Calculated properties

| Formula | Space group | Method | Mean atomic volume [Å³/atom] |
|---|---|---|---|
| MgNiO₃ | R-3 | HSE06 | 9.2 |